| Compound | Symmetry | Theory | Density ρ [g/cm^3] | Decomposition energy (negative if stable) [meV per atom] | Cohesion energy [eV per atom] | lab value |
|---|---|---|---|---|---|---|
| monoclinic Eu1 Na4 Se6 Si2 | C2 | DFT (PBE) | 3.81 | -9 | 3.48 | Eu1 Na4 Se6 Si2 (monoclinic): density 3.908 g/cm³ (single crystal, calculated from X-ray cell) |